DFT results

Compound & Symmetry & System & Theory & Remark & Result \\
\hline
Cs2ZnCl4 & I4/mmm & - & PBEsol+D3 & - & incompressibility 23 GPa \\
Ag2B2SeTe3 & C2, no. 5 & +3% biaxial strain in (001), no Poisson relaxation & PBEsol & without LO-TO splitting & highest phonon wavenumber at q = 0 (without LO–TO splitting) 517 cm⁻¹ \\
Zn5Ga2S8 & I-4m2, no. 119 & - & PET-OMat-S (machine-learned potential) & - & elastic constant C44 44.83 GPa; Poisson's ratio (Hill) 0.264; polycrystalline longitudinal sound velocity 5.057 km s⁻¹; polycrystalline transverse sound velocity 2.863 km s⁻¹; Debye temperature (elastic) 344.7 K \\
SrYAu2Zn2 & C2/m, no. 12 & - & optB88-vdW & - & density of states N(E) averaged over approximately EF ± 0.4 eV 0.646 states/eV per atom \\
ordered ScAl0.25Ga0.75 & Cm, no. 8 & under 20 GPa & SG4 & - & density of states N(E) averaged over approximately EF ± 0.2 eV 1.069 states/eV per atom \\
IrPdCuGa & F-43m, no. 216 & - & HSEsol+SOC & - & V/N 13.1 Å^3/atom \\
TaNbAsP & Pmm2, no. 25 & -3% biaxial strain in (001), no Poisson relaxation & LDA & - & density of states N(E) averaged over approximately EF ± 0.2 eV 0.123 states/eV per atom \\
HfSe2Br2 & P-1, no. 2 & - & r2SCAN & doubtful: it includes the strain energy of another functional's geometry & enthalpy of formation -1.32 eV per atom \\
Fe3Al2Si & P-3m1 & - & r2SCAN & - & total magnetic moment per atom 0.18 μB/atom \\
MgGeN2 & R3m & +0.5% uniaxial strain along [0001] & PET-MAD-S 1.6 (machine-learned potential) & - & V/N 12.0 Å^3/atom \\
Hf2IrRh & Fm-3m, no. 225 & - & rMS-RPBEl & - & enthalpy of formation -0.91 eV per atom \\
In2GaN3 & P-3m1 & +2% biaxial strain in the (0001) plane & GFN1-xTB (tight binding) & - & energy difference ΔE with respect to the unstrained lattice 6.260 meV per atom; average of the two in-plane principal stresses (tension taken as positive) 3.685 GPa \\